Simulation summary

r2SCAN predicts that Sr<sub>2</sub>ScNbO<sub>6</sub> (R-3, rhombohedral) (remark: without LO-TO splitting) has a top zone-centre optical mode of 821 cm⁻¹. TM gives Cu3Ag (P-6m2) (remark: doubtful: the cell isn't fully relaxed) a formation energy from the elements of 0.1 eV atom⁻¹. HSE06+BSE gives CsBeBr3 (Cmc21) a n(589 nm) with excitonic effects of 1.887. r2SCAN gives ScCuSTe (C2/m, monoclinic) a hole eff. mass (directional harmonic avg.) of 0.272 m_0 and a highest zone-center phonon frequency of the computed cell of 305.2 cm⁻¹.